Relaxed structures from a DFT study of the reaction O-H* + ZnEt2 → O-ZnEt* + C2H6 (first ligand exchange) on amorphous Al2O3 with 7.2 OH per nm²

They can include metastable forms and reference structures, such as a clean host or a free molecule. Learned potentials proposed many of the starting structures, and made any amorphous part.

A slab (Al36C4H24O61Zn), relaxed in r2SCAN+rVV10 with the first 52 atoms held:
126
Lattice="10.3634 0 0 -0.0736 10.699 0 0 0 27.5" pbc="T T F"
H 0.559 4.656 6
H 9.607 0.713 6.199
H 5.632 10.403 6.731
O 0.467 5.129 6.829
O 9.748 10.666 6.761
H 9.216 6.821 7.071
O 5.081 10.394 7.52
H 5.85 3.325 7.611
H 1.074 0.032 7.696
O 8.667 6.339 7.703
O 9.895 2.857 7.856
O 7.309 9.059 7.923
O 7.394 1.112 8.008
O 5.21 2.731 8.013
O 2.407 3.369 8.13
Al 9.449 4.684 8.081
Al 1.776 5.05 8.104
O 2.843 6.349 8.106
Al 8.641 10.293 8.097
O 1.708 0.529 8.281
Al 1.059 2.227 8.485
Al 5.694 1.061 8.626
O 7.882 4.029 8.639
O 9.609 8.793 8.656
Al 8.473 2.212 8.85
Al 5.698 9.097 8.78
Al 8.071 7.672 8.858
O 3.776 9.044 9.201
Al 3.864 3.176 9.336
O 0.419 4.942 9.326
O 9.387 0.712 9.424
Al 3.141 7.388 9.432
O 4.031 1.361 9.509
O 6.329 7.542 9.528
Al 2.936 10.63 9.5
O 5.972 10.427 9.972
Al 6.879 4.149 10.114
O 0.801 2.328 10.245
O 5.134 4.168 10.174
Al 10.305 8.272 10.16
O 1.593 7.613 10.329
O 9.011 7.104 10.36
O 7.605 2.534 10.503
O 2.728 4.054 10.619
Al 0.226 0.58 10.739
O 4.096 6.629 10.674
Al 0.954 4.024 10.781
O 1.936 10.629 10.955
O 7.274 5.504 11.122
Al 5.875 6.843 11.183
O 9.971 9.604 11.252
Al 4.009 4.947 11.604
Al 5.892 10.124 11.643
Al 8.888 5.938 11.695
O 10.047 4.549 11.945
Al 8.018 1.813 12.085
Al 1.994 7.263 12.084
O 9.745 1.318 12.227
O 6.373 8.452 12.195
O 4.396 10.543 12.499
O 6.905 0.544 12.576
O 2.467 5.638 12.566
O 5.24 5.964 12.613
O 0.277 7.429 12.672
Al 2.561 10.389 12.697
O 4.505 3.568 12.778
Al 10.098 9.127 12.895
O 2.749 8.527 13.056
O 7.632 3.116 13.18
O 2.303 1.43 13.314
O 8.609 5.945 13.5
O 0.886 10.218 13.537
Al 0.414 1.199 13.723
Al 3.491 2.578 13.839
Al 6.011 3.338 13.779
Al 9.659 4.376 13.791
Al 7.069 8.522 13.874
O 8.82 8.631 13.964
Al 5.338 0.231 14.055
O 0.278 2.92 14.327
Al 2.26 5.349 14.316
Al 5.13 6.142 14.316
O 5.076 1.914 14.504
O 0.538 5.507 14.527
Al 9.97 7.048 14.466
H 1.226 3.257 14.637
O 2.598 3.721 14.804
O 3.495 6.546 14.85
O 6.486 7.155 14.794
O 6.628 10.008 14.799
O 6.046 4.721 14.911
Al 2.873 8.318 14.931
O 3.854 10.004 14.884
O 9.459 0.922 15.006
Al 7.633 5.653 15.08
O 1.006 8.033 15.19
O 8.63 4.158 15.317
Al 8.056 10.655 15.682
Al 9.167 2.549 15.832
H 3.781 10.168 15.843
O 8.854 6.749 15.937
H 2.045 0.756 16.078
H 0.916 8.243 16.13
H 8.571 7.596 16.345
O 7.64 1.581 16.378
O 3.103 8.51 16.676
O 8.471 9.406 16.808
H 6.923 1.837 16.959
C 2.269 1.024 17.121
O 10.146 2.867 17.249
H 4.283 5.141 17.239
H 1.754 5.465 17.223
H 3.174 7.723 17.216
H 3.313 0.729 17.289
Zn 2.027 2.948 17.386
H 9.101 9.603 17.505
H 9.995 3.764 17.563
H 0.315 0.5 17.924
H 1.393 9.83 17.883
C 2.247 4.808 17.958
C 1.362 0.209 18.052
C 3.701 5.244 18.16
H 3.807 6.283 18.5
H 4.198 4.629 18.916
H 1.69 4.964 18.892
H 1.601 0.391 19.103

A slab (Al36C4H24O61Zn), relaxed in r2SCAN+rVV10 with the first 52 atoms held:
126
Lattice="10.3634 0 0 -0.0736 10.699 0 0 0 27.5" pbc="T T F"
H 0.559 4.656 6
H 9.607 0.713 6.199
H 5.632 10.403 6.731
O 0.467 5.129 6.829
O 9.748 10.666 6.761
H 9.216 6.821 7.071
O 5.081 10.394 7.52
H 5.85 3.325 7.611
H 1.074 0.032 7.696
O 8.667 6.339 7.703
O 9.895 2.857 7.856
O 7.309 9.059 7.923
O 7.394 1.112 8.008
O 5.21 2.731 8.013
O 2.407 3.369 8.13
Al 9.449 4.684 8.081
Al 1.776 5.05 8.104
O 2.843 6.349 8.106
Al 8.641 10.293 8.097
O 1.708 0.529 8.281
Al 1.059 2.227 8.485
Al 5.694 1.061 8.626
O 7.882 4.029 8.639
O 9.609 8.793 8.656
Al 8.473 2.212 8.85
Al 5.698 9.097 8.78
Al 8.071 7.672 8.858
O 3.776 9.044 9.201
Al 3.864 3.176 9.336
O 0.419 4.942 9.326
O 9.387 0.712 9.424
Al 3.141 7.388 9.432
O 4.031 1.361 9.509
O 6.329 7.542 9.528
Al 2.936 10.63 9.5
O 5.972 10.427 9.972
Al 6.879 4.149 10.114
O 0.801 2.328 10.245
O 5.134 4.168 10.174
Al 10.305 8.272 10.16
O 1.593 7.613 10.329
O 9.011 7.104 10.36
O 7.605 2.534 10.503
O 2.728 4.054 10.619
Al 0.226 0.58 10.739
O 4.096 6.629 10.674
Al 0.954 4.024 10.781
O 1.936 10.629 10.955
O 7.274 5.504 11.122
Al 5.875 6.843 11.183
O 9.971 9.604 11.252
Al 4.009 4.947 11.604
Al 5.886 10.121 11.643
Al 8.889 5.936 11.701
O 10.049 4.542 11.946
Al 8.015 1.812 12.085
Al 1.992 7.265 12.084
O 9.746 1.327 12.216
O 6.373 8.45 12.195
O 4.39 10.536 12.508
O 6.895 0.547 12.574
O 2.477 5.645 12.57
O 5.235 5.97 12.619
O 0.268 7.422 12.658
Al 2.555 10.388 12.688
O 4.509 3.567 12.772
Al 10.094 9.121 12.896
O 2.737 8.531 13.065
O 7.632 3.114 13.18
O 2.308 1.421 13.327
O 8.608 5.93 13.507
O 0.881 10.219 13.531
Al 0.405 1.198 13.711
Al 3.495 2.581 13.831
Al 6.012 3.334 13.779
Al 9.67 4.359 13.793
Al 7.068 8.512 13.877
O 8.819 8.618 13.964
Al 5.348 0.228 14.055
Al 2.266 5.353 14.318
Al 5.132 6.143 14.325
O 0.297 2.906 14.356
Al 9.962 7.032 14.448
O 5.073 1.91 14.498
O 0.544 5.501 14.51
H 1.264 3.256 14.648
O 2.598 3.721 14.794
O 6.493 7.148 14.803
O 6.638 10.004 14.795
O 6.045 4.714 14.908
O 3.494 6.558 14.874
Al 2.849 8.324 14.942
O 3.905 9.971 14.92
O 9.43 0.906 14.955
Al 7.632 5.627 15.107
O 0.988 8.024 15.173
O 8.656 4.138 15.317
Al 8.06 10.645 15.685
Al 9.185 2.518 15.837
O 8.868 6.732 15.934
H 3.922 10.02 15.893
H 0.867 8.252 16.104
O 7.665 1.563 16.406
H 8.59 7.573 16.358
O 3.011 8.598 16.694
O 8.489 9.383 16.795
H 7.045 1.825 17.09
H 1.343 5.465 17.067
O 10.086 2.718 17.311
H 0.671 2.858 17.301
H 2.966 7.855 17.298
H 7.077 4.008 17.502
H 6.686 6.542 17.502
H 8.877 9.591 17.645
Zn 9.436 4.916 17.979
C 0.898 5.621 18.06
H 0.861 6.71 18.2
C 7.511 4.645 18.285
C 6.66 5.919 18.404
H 5.603 5.708 18.6
H 1.854 3.907 19.035
C 1.792 4.995 19.137
H 2.821 5.371 19.115
H 7.408 4.066 19.212
H 7.016 6.563 19.213
H 1.404 5.187 20.14

A slab (Al36C4H24O61Zn), relaxed in r2SCAN+rVV10 with the first 52 atoms held:
126
Lattice="10.3634 0 0 -0.0736 10.699 0 0 0 27.5" pbc="T T F"
H 0.559 4.656 6
H 9.607 0.713 6.198
H 5.632 10.403 6.731
O 0.467 5.129 6.828
O 9.748 10.666 6.761
H 9.216 6.821 7.071
O 5.081 10.394 7.52
H 5.85 3.325 7.611
H 1.074 0.032 7.696
O 8.667 6.339 7.703
O 9.895 2.857 7.856
O 7.309 9.059 7.923
O 7.394 1.112 8.008
O 5.21 2.731 8.013
O 2.407 3.369 8.13
Al 9.449 4.684 8.081
Al 1.776 5.05 8.104
O 2.843 6.349 8.106
Al 8.641 10.293 8.097
O 1.708 0.529 8.281
Al 1.059 2.227 8.485
Al 5.694 1.061 8.626
O 7.882 4.029 8.639
O 9.609 8.793 8.656
Al 8.473 2.212 8.85
Al 5.698 9.097 8.78
Al 8.071 7.672 8.858
O 3.776 9.044 9.201
Al 3.864 3.176 9.336
O 0.419 4.942 9.326
O 9.387 0.712 9.424
Al 3.141 7.388 9.432
O 4.031 1.361 9.509
O 6.329 7.542 9.528
Al 2.936 10.63 9.5
O 5.972 10.427 9.972
Al 6.879 4.149 10.114
O 0.801 2.328 10.245
O 5.134 4.168 10.174
Al 10.305 8.272 10.16
O 1.593 7.613 10.329
O 9.011 7.104 10.36
O 7.605 2.534 10.503
O 2.728 4.054 10.619
Al 0.226 0.58 10.739
O 4.096 6.629 10.674
Al 0.954 4.024 10.782
O 1.936 10.629 10.955
O 7.274 5.504 11.122
Al 5.875 6.843 11.183
O 9.971 9.604 11.252
Al 4.009 4.947 11.604
Al 5.895 10.123 11.642
Al 8.891 5.937 11.698
O 10.046 4.544 11.946
Al 8.023 1.815 12.083
Al 1.988 7.263 12.084
O 9.749 1.322 12.221
O 6.376 8.449 12.194
O 4.396 10.534 12.5
O 6.905 0.55 12.569
O 2.469 5.642 12.57
O 5.238 5.966 12.617
O 0.263 7.417 12.662
Al 2.561 10.386 12.692
O 4.505 3.57 12.772
Al 10.096 9.119 12.896
O 2.738 8.527 13.061
O 7.647 3.125 13.179
O 2.31 1.424 13.329
O 8.601 5.927 13.506
O 0.886 10.214 13.53
Al 0.414 1.192 13.715
Al 3.497 2.581 13.842
Al 6.016 3.339 13.766
Al 9.647 4.358 13.795
Al 7.064 8.511 13.876
O 8.817 8.625 13.968
Al 5.342 0.227 14.052
O 0.282 2.91 14.33
Al 2.255 5.358 14.32
Al 5.124 6.141 14.32
O 5.089 1.913 14.481
O 0.531 5.498 14.522
Al 9.958 7.034 14.462
H 1.218 3.254 14.638
O 2.611 3.733 14.803
O 6.483 7.147 14.801
O 6.632 10.004 14.788
O 6.042 4.713 14.911
O 3.491 6.561 14.861
Al 2.855 8.327 14.941
O 3.881 9.983 14.896
O 9.456 0.905 14.977
Al 7.631 5.634 15.09
O 0.986 8.028 15.177
O 8.638 4.135 15.345
Al 8.064 10.641 15.67
Al 9.189 2.517 15.841
O 8.843 6.739 15.932
H 3.844 10.114 15.862
H 0.842 8.336 16.082
H 2.85 1.184 16.205
H 8.572 7.585 16.349
O 7.665 1.549 16.405
O 3.037 8.586 16.687
O 8.497 9.378 16.782
H 6.862 1.799 16.871
H 2.121 5.8 17.02
H 5.001 2.305 17.083
C 2.976 1.529 17.241
O 10.261 2.668 17.216
H 2.974 7.841 17.285
H 4.964 0.56 17.436
Zn 2.123 3.283 17.383
C 4.46 1.523 17.628
H 10.107 5.451 17.705
H 8.79 9.598 17.667
H 2.436 0.792 17.845
H 9.992 3.36 17.828
C 1.899 5.169 17.891
C 0.532 5.57 18.453
H 2.683 5.413 18.619
H 4.586 1.727 18.694
H 0.49 6.619 18.774
H 0.264 4.973 19.332

A slab (Al36C2H18O61Zn), relaxed in r2SCAN+rVV10 with the first 52 atoms held:
118
Lattice="10.3634 0 0 -0.0736 10.699 0 0 0 27.5" pbc="T T F"
H 0.559 4.656 6
H 9.607 0.713 6.199
H 5.632 10.403 6.731
O 0.467 5.129 6.829
O 9.748 10.666 6.761
H 9.216 6.821 7.071
O 5.081 10.394 7.52
H 5.85 3.325 7.611
H 1.074 0.032 7.696
O 8.667 6.339 7.703
O 9.895 2.857 7.856
O 7.309 9.059 7.923
O 7.394 1.112 8.008
O 5.21 2.731 8.013
O 2.407 3.369 8.13
Al 9.449 4.684 8.081
Al 1.776 5.05 8.104
O 2.843 6.349 8.106
Al 8.641 10.293 8.097
O 1.708 0.529 8.281
Al 1.059 2.227 8.485
Al 5.694 1.061 8.626
O 7.882 4.029 8.639
O 9.609 8.793 8.656
Al 8.473 2.212 8.85
Al 5.698 9.097 8.78
Al 8.071 7.672 8.858
O 3.776 9.044 9.201
Al 3.864 3.176 9.336
O 0.419 4.942 9.326
O 9.387 0.712 9.424
Al 3.141 7.388 9.432
O 4.031 1.361 9.509
O 6.329 7.542 9.528
Al 2.936 10.63 9.5
O 5.972 10.427 9.972
Al 6.879 4.149 10.114
O 0.801 2.328 10.245
O 5.134 4.168 10.174
Al 10.305 8.272 10.16
O 1.593 7.613 10.329
O 9.011 7.104 10.36
O 7.605 2.534 10.503
O 2.728 4.054 10.619
Al 0.226 0.58 10.739
O 4.096 6.629 10.674
Al 0.954 4.024 10.781
O 1.936 10.629 10.955
O 7.274 5.504 11.122
Al 5.875 6.843 11.183
O 9.971 9.604 11.252
Al 4.009 4.947 11.604
Al 8.887 5.932 11.696
Al 5.934 10.139 11.665
O 10.06 4.553 11.96
Al 8.067 1.799 12.065
Al 1.974 7.265 12.08
O 9.809 1.366 12.207
O 6.343 8.419 12.183
O 7.15 0.405 12.478
O 2.468 5.649 12.571
O 5.228 5.955 12.617
O 4.422 10.537 12.556
O 0.255 7.439 12.682
Al 2.548 10.381 12.689
O 4.514 3.551 12.778
Al 10.056 9.143 12.898
O 2.729 8.523 13.057
O 7.62 3.068 13.187
O 2.311 1.41 13.343
O 8.614 5.929 13.508
O 0.87 10.213 13.537
Al 0.41 1.202 13.716
Al 3.483 2.586 13.833
Al 6.008 3.28 13.791
Al 9.69 4.369 13.813
Al 7.028 8.512 13.846
O 8.783 8.636 13.977
Al 5.102 0.119 14.228
Al 2.267 5.351 14.31
Al 5.124 6.121 14.316
O 0.305 2.915 14.355
O 5.033 1.864 14.515
O 0.551 5.527 14.547
Al 9.946 7.049 14.456
H 1.239 3.247 14.685
O 2.629 3.741 14.809
O 6.477 7.138 14.798
O 6.521 9.981 14.771
O 9.396 0.911 14.917
O 6.043 4.692 14.91
O 3.487 6.57 14.885
Al 2.822 8.333 14.924
O 3.726 9.927 15.049
Al 7.634 5.622 15.078
O 0.975 8.057 15.208
O 8.659 4.143 15.334
Al 7.983 10.668 15.58
Al 9.146 2.503 15.839
O 8.842 6.746 15.94
H 0.772 8.37 16.096
O 7.562 1.58 16.285
H 8.533 7.592 16.323
O 2.983 8.401 16.806
O 8.393 9.447 16.758
H 6.871 1.811 16.908
Zn 4.017 10.019 17.003
H 4.912 2.332 17.054
O 10.102 2.451 17.269
H 3.019 7.608 17.343
H 0.181 3.244 17.569
H 8.835 9.733 17.559
C 4.645 1.992 18.059
H 3.581 2.212 18.166
H 6.007 0.295 18.26
C 4.931 0.5 18.279
H 5.177 2.62 18.783
H 4.602 0.204 19.28

A slab (Al36C2H18O61Zn), relaxed in r2SCAN+rVV10 with the first 52 atoms held:
118
Lattice="10.3634 0 0 -0.0736 10.699 0 0 0 27.5" pbc="T T F"
H 0.559 4.656 6
H 9.607 0.713 6.199
H 5.632 10.403 6.731
O 0.467 5.129 6.829
O 9.748 10.666 6.761
H 9.216 6.821 7.071
O 5.081 10.394 7.52
H 5.85 3.325 7.611
H 1.074 0.032 7.696
O 8.667 6.339 7.703
O 9.895 2.857 7.856
O 7.309 9.059 7.923
O 7.394 1.112 8.008
O 5.21 2.731 8.013
O 2.407 3.369 8.13
Al 9.449 4.684 8.081
Al 1.776 5.05 8.104
O 2.843 6.349 8.106
Al 8.641 10.293 8.097
O 1.708 0.529 8.281
Al 1.059 2.227 8.485
Al 5.694 1.061 8.626
O 7.882 4.029 8.639
O 9.609 8.793 8.656
Al 8.473 2.212 8.85
Al 5.698 9.097 8.78
Al 8.071 7.672 8.858
O 3.776 9.044 9.201
Al 3.864 3.176 9.336
O 0.419 4.942 9.326
O 9.387 0.712 9.424
Al 3.141 7.388 9.432
O 4.031 1.361 9.509
O 6.329 7.542 9.528
Al 2.936 10.63 9.5
O 5.972 10.427 9.972
Al 6.879 4.149 10.114
O 0.801 2.328 10.245
O 5.134 4.168 10.174
Al 10.305 8.272 10.16
O 1.593 7.613 10.329
O 9.011 7.104 10.36
O 7.605 2.534 10.503
O 2.728 4.054 10.619
Al 0.226 0.58 10.739
O 4.096 6.629 10.674
Al 0.954 4.024 10.781
O 1.936 10.629 10.955
O 7.274 5.504 11.122
Al 5.875 6.843 11.183
O 9.971 9.604 11.252
Al 4.009 4.947 11.604
Al 8.887 5.931 11.696
Al 5.934 10.14 11.664
O 10.061 4.553 11.961
Al 8.065 1.8 12.067
Al 1.974 7.266 12.08
O 9.808 1.366 12.206
O 6.344 8.42 12.183
O 7.145 0.409 12.482
O 2.468 5.649 12.571
O 5.228 5.957 12.617
O 4.422 10.539 12.552
O 0.256 7.44 12.684
Al 2.55 10.382 12.689
O 4.514 3.553 12.78
Al 10.057 9.144 12.898
O 2.729 8.523 13.055
O 7.619 3.069 13.189
O 2.31 1.412 13.34
O 8.614 5.93 13.509
O 0.87 10.214 13.538
Al 0.411 1.203 13.714
Al 3.483 2.586 13.835
Al 6.007 3.28 13.796
Al 9.69 4.369 13.815
Al 7.029 8.511 13.846
O 8.784 8.639 13.979
Al 5.107 0.124 14.221
Al 2.267 5.352 14.31
Al 5.125 6.122 14.316
O 0.305 2.915 14.359
O 5.031 1.866 14.518
O 0.551 5.528 14.548
Al 9.948 7.05 14.458
H 1.241 3.248 14.685
O 2.627 3.742 14.81
O 6.478 7.139 14.799
O 6.522 9.98 14.77
O 9.391 0.913 14.908
O 6.043 4.695 14.911
O 3.488 6.571 14.885
Al 2.825 8.335 14.922
O 3.731 9.926 15.037
Al 7.635 5.622 15.079
O 0.979 8.057 15.212
O 8.658 4.141 15.334
Al 7.987 10.662 15.577
Al 9.141 2.5 15.84
O 8.842 6.746 15.94
H 0.774 8.374 16.098
O 7.561 1.57 16.289
H 8.534 7.592 16.325
O 2.999 8.409 16.806
O 8.397 9.444 16.757
H 6.91 1.756 16.967
Zn 4.049 10.02 16.982
O 10.083 2.441 17.279
H 3.038 7.617 17.343
H 0.211 3.213 17.558
H 8.821 9.734 17.566
H 4.981 1.518 17.755
C 4.987 0.524 18.22
H 6.033 0.211 18.311
H 3.303 0.935 19.547
C 4.338 0.596 19.606
H 4.258 10.32 20.098
H 4.87 1.288 20.267

A slab (Al36C2H18O61Zn), relaxed in r2SCAN+rVV10 with the first 52 atoms held:
118
Lattice="10.3634 0 0 -0.0736 10.699 0 0 0 27.5" pbc="T T F"
H 0.559 4.656 6
H 9.607 0.713 6.199
H 5.632 10.403 6.731
O 0.467 5.129 6.829
O 9.748 10.666 6.761
H 9.216 6.821 7.071
O 5.081 10.394 7.52
H 5.85 3.325 7.611
H 1.074 0.032 7.696
O 8.667 6.339 7.703
O 9.895 2.857 7.856
O 7.309 9.059 7.923
O 7.394 1.112 8.008
O 5.21 2.731 8.013
O 2.407 3.369 8.13
Al 9.449 4.684 8.081
Al 1.776 5.05 8.104
O 2.843 6.349 8.106
Al 8.641 10.293 8.097
O 1.708 0.529 8.281
Al 1.059 2.227 8.485
Al 5.694 1.061 8.626
O 7.882 4.029 8.639
O 9.609 8.793 8.656
Al 8.473 2.212 8.85
Al 5.698 9.097 8.78
Al 8.071 7.672 8.858
O 3.776 9.044 9.201
Al 3.864 3.176 9.336
O 0.419 4.942 9.326
O 9.387 0.712 9.424
Al 3.141 7.388 9.432
O 4.031 1.361 9.509
O 6.329 7.542 9.528
Al 2.936 10.63 9.5
O 5.972 10.427 9.972
Al 6.879 4.149 10.114
O 0.801 2.328 10.245
O 5.134 4.168 10.174
Al 10.305 8.272 10.16
O 1.593 7.613 10.329
O 9.011 7.104 10.36
O 7.605 2.534 10.503
O 2.728 4.054 10.619
Al 0.226 0.58 10.739
O 4.096 6.629 10.674
Al 0.954 4.024 10.781
O 1.936 10.629 10.955
O 7.274 5.504 11.122
Al 5.875 6.843 11.183
O 9.971 9.604 11.252
Al 4.009 4.947 11.604
Al 8.888 5.932 11.696
Al 5.935 10.139 11.664
O 10.061 4.554 11.962
Al 8.065 1.798 12.066
Al 1.97 7.264 12.079
O 9.808 1.37 12.202
O 6.344 8.419 12.182
O 7.155 0.399 12.48
O 2.467 5.649 12.572
O 5.227 5.957 12.619
O 4.425 10.538 12.554
O 0.249 7.437 12.679
Al 2.551 10.382 12.692
O 4.512 3.552 12.778
Al 10.058 9.143 12.898
O 2.725 8.522 13.054
O 7.612 3.065 13.187
O 2.309 1.415 13.334
O 8.614 5.929 13.51
O 0.869 10.217 13.538
Al 0.412 1.208 13.707
Al 3.482 2.586 13.833
Al 6.003 3.28 13.795
Al 9.694 4.371 13.815
Al 7.026 8.511 13.845
O 8.781 8.644 13.981
Al 5.102 0.122 14.227
Al 2.268 5.354 14.311
Al 5.121 6.125 14.318
O 0.309 2.918 14.357
O 5.029 1.866 14.517
O 0.552 5.531 14.549
Al 9.943 7.048 14.458
H 1.246 3.25 14.683
O 2.628 3.743 14.81
O 6.477 7.138 14.797
O 6.519 9.979 14.775
O 9.392 0.917 14.897
O 6.039 4.695 14.911
O 3.482 6.578 14.888
Al 2.816 8.338 14.923
O 3.707 9.94 15.029
Al 7.632 5.618 15.077
O 0.964 8.064 15.204
O 8.657 4.137 15.331
Al 7.998 10.656 15.565
Al 9.145 2.498 15.837
O 8.838 6.739 15.939
H 0.715 8.482 16.036
O 7.572 1.558 16.295
H 8.537 7.584 16.33
O 8.447 9.441 16.738
O 2.978 8.444 16.801
H 6.933 1.747 16.984
Zn 3.892 10.125 16.991
O 10.089 2.438 17.275
H 2.928 7.689 17.387
H 0.231 3.202 17.546
H 4.955 1.626 17.571
H 8.832 9.743 17.563
C 4.686 0.758 18.186
H 6.607 10.581 18.457
H 3.869 1.11 18.824
C 5.863 0.295 19.053
H 6.273 1.11 19.657
H 5.484 10.206 19.744

A slab (Al36C2H18O61Zn), relaxed in r2SCAN+rVV10 with the first 52 atoms held:
118
Lattice="10.3634 0 0 -0.0736 10.699 0 0 0 27.5" pbc="T T F"
H 0.559 4.656 6
H 9.607 0.713 6.198
H 5.632 10.403 6.731
O 0.467 5.129 6.828
O 9.748 10.666 6.761
H 9.216 6.821 7.071
O 5.081 10.394 7.52
H 5.85 3.325 7.611
H 1.074 0.032 7.696
O 8.667 6.339 7.703
O 9.895 2.857 7.856
O 7.309 9.059 7.923
O 7.394 1.112 8.008
O 5.21 2.731 8.013
O 2.407 3.369 8.13
Al 9.449 4.684 8.081
Al 1.776 5.05 8.104
O 2.843 6.349 8.106
Al 8.641 10.293 8.097
O 1.708 0.529 8.281
Al 1.059 2.227 8.485
Al 5.694 1.061 8.626
O 7.882 4.029 8.639
O 9.609 8.793 8.656
Al 8.473 2.212 8.85
Al 5.698 9.097 8.78
Al 8.071 7.672 8.858
O 3.776 9.044 9.201
Al 3.864 3.176 9.336
O 0.419 4.942 9.326
O 9.387 0.712 9.424
Al 3.141 7.388 9.432
O 4.031 1.361 9.509
O 6.329 7.542 9.528
Al 2.936 10.63 9.5
O 5.972 10.427 9.972
Al 6.879 4.149 10.114
O 0.801 2.328 10.245
O 5.134 4.168 10.174
Al 10.305 8.272 10.16
O 1.593 7.613 10.329
O 9.011 7.104 10.36
O 7.605 2.534 10.503
O 2.728 4.054 10.619
Al 0.226 0.58 10.739
O 4.096 6.629 10.674
Al 0.954 4.024 10.782
O 1.936 10.629 10.955
O 7.274 5.504 11.122
Al 5.875 6.843 11.183
O 9.971 9.604 11.252
Al 4.009 4.947 11.604
Al 8.887 5.931 11.696
Al 5.933 10.139 11.665
O 10.061 4.553 11.96
Al 8.067 1.798 12.065
Al 1.974 7.266 12.081
O 9.809 1.367 12.207
O 6.343 8.419 12.183
O 7.153 0.403 12.476
O 2.468 5.649 12.571
O 5.228 5.954 12.616
O 4.422 10.538 12.558
O 0.257 7.441 12.684
Al 2.547 10.381 12.688
O 4.514 3.55 12.778
Al 10.055 9.144 12.898
O 2.73 8.524 13.057
O 7.618 3.066 13.187
O 2.311 1.41 13.341
O 8.614 5.929 13.508
O 0.869 10.213 13.537
Al 0.41 1.202 13.716
Al 3.483 2.585 13.833
Al 6.007 3.279 13.793
Al 9.692 4.37 13.814
Al 7.029 8.513 13.846
O 8.784 8.636 13.977
Al 5.1 0.118 14.23
Al 2.267 5.352 14.31
Al 5.125 6.12 14.316
O 0.306 2.915 14.356
O 5.031 1.863 14.516
O 0.551 5.528 14.547
Al 9.947 7.05 14.456
H 1.241 3.247 14.685
O 2.628 3.741 14.809
O 6.478 7.138 14.798
O 6.522 9.983 14.769
O 9.395 0.912 14.916
O 6.044 4.692 14.91
O 3.489 6.569 14.884
Al 2.823 8.333 14.924
Al 7.635 5.622 15.078
O 3.729 9.923 15.054
O 0.978 8.057 15.21
O 8.66 4.143 15.333
Al 7.981 10.67 15.582
Al 9.146 2.503 15.839
O 8.842 6.747 15.94
H 0.786 8.342 16.11
O 7.561 1.584 16.282
H 8.532 7.593 16.322
O 2.987 8.388 16.81
O 8.384 9.448 16.76
H 6.876 1.813 16.912
Zn 4.036 9.996 17.008
H 4.927 2.299 17.067
O 10.097 2.45 17.272
H 3.048 7.588 17.332
H 0.18 3.239 17.575
H 8.827 9.731 17.561
C 4.708 1.954 18.082
H 6.06 0.244 18.224
H 3.653 2.186 18.246
C 4.986 0.458 18.277
H 5.283 2.57 18.782
H 4.684 0.154 19.283

A slab (Al36C2H18O61Zn), relaxed in r2SCAN+rVV10 with the first 52 atoms held:
118
Lattice="10.3634 0 0 -0.0736 10.699 0 0 0 27.5" pbc="T T F"
H 0.559 4.656 6
H 9.607 0.713 6.199
H 5.632 10.403 6.731
O 0.467 5.129 6.829
O 9.748 10.666 6.761
H 9.216 6.821 7.071
O 5.081 10.394 7.52
H 5.85 3.325 7.611
H 1.074 0.032 7.696
O 8.667 6.339 7.703
O 9.895 2.857 7.856
O 7.309 9.059 7.923
O 7.394 1.112 8.008
O 5.21 2.731 8.013
O 2.407 3.369 8.13
Al 9.449 4.684 8.081
Al 1.776 5.05 8.104
O 2.843 6.349 8.106
Al 8.641 10.293 8.097
O 1.708 0.529 8.281
Al 1.059 2.227 8.485
Al 5.694 1.061 8.626
O 7.882 4.029 8.639
O 9.609 8.793 8.656
Al 8.473 2.212 8.85
Al 5.698 9.097 8.78
Al 8.071 7.672 8.858
O 3.776 9.044 9.201
Al 3.864 3.176 9.336
O 0.419 4.942 9.326
O 9.387 0.712 9.424
Al 3.141 7.388 9.432
O 4.031 1.361 9.509
O 6.329 7.542 9.528
Al 2.936 10.63 9.5
O 5.972 10.427 9.972
Al 6.879 4.149 10.114
O 0.801 2.328 10.245
O 5.134 4.168 10.174
Al 10.305 8.272 10.16
O 1.593 7.613 10.329
O 9.011 7.104 10.36
O 7.605 2.534 10.503
O 2.728 4.054 10.619
Al 0.226 0.58 10.739
O 4.096 6.629 10.674
Al 0.954 4.024 10.781
O 1.936 10.629 10.955
O 7.274 5.504 11.122
Al 5.875 6.843 11.183
O 9.971 9.604 11.252
Al 4.009 4.947 11.604
Al 8.888 5.932 11.696
Al 5.929 10.14 11.666
O 10.06 4.552 11.96
Al 8.066 1.8 12.066
Al 1.975 7.268 12.083
O 9.808 1.366 12.206
O 6.343 8.42 12.183
O 7.14 0.412 12.479
O 2.467 5.649 12.566
O 5.229 5.954 12.615
O 4.418 10.534 12.567
O 0.256 7.437 12.679
Al 2.545 10.38 12.684
O 4.514 3.55 12.782
Al 10.058 9.14 12.898
O 2.728 8.526 13.066
O 7.621 3.069 13.189
O 2.315 1.404 13.348
O 8.612 5.929 13.509
O 0.87 10.213 13.533
Al 0.41 1.201 13.715
Al 3.486 2.581 13.839
Al 6.009 3.277 13.797
Al 9.688 4.369 13.813
Al 7.031 8.509 13.846
O 8.785 8.632 13.975
Al 5.114 0.117 14.234
Al 2.265 5.348 14.305
Al 5.125 6.118 14.315
O 0.304 2.914 14.357
O 5.033 1.862 14.522
O 0.55 5.527 14.543
Al 9.945 7.049 14.456
H 1.244 3.247 14.683
O 2.621 3.737 14.805
O 6.474 7.139 14.801
O 6.539 9.982 14.768
O 9.398 0.911 14.912
O 6.045 4.693 14.911
O 3.487 6.56 14.878
Al 2.82 8.324 14.938
Al 7.635 5.621 15.082
O 3.786 9.885 15.088
O 0.968 8.061 15.204
O 8.66 4.143 15.334
Al 7.996 10.663 15.585
Al 9.154 2.504 15.834
O 8.841 6.745 15.94
H 0.766 8.376 16.092
O 7.566 1.58 16.278
H 8.538 7.592 16.326
O 2.972 8.344 16.811
O 8.418 9.437 16.75
H 6.914 1.8 16.942
Zn 4.268 9.798 16.98
O 10.085 2.443 17.279
H 2.99 7.519 17.299
H 0.192 3.217 17.583
H 8.795 9.713 17.587
H 6.288 0.22 18.175
C 5.334 10.353 18.489
H 6.418 8.47 18.704
H 4.812 0.329 19.112
C 5.784 9.132 19.3
H 4.933 8.542 19.65
H 6.358 9.422 20.186
